SevenNet-l3i5 (machine-learned potential) run on Rb2CuAuO4 (Amm2) finished: transverse elastic wave velocity in the polycrystal = 1.692 km/s, Debye temperature Θ_D from the average sound velocity = 202.3 K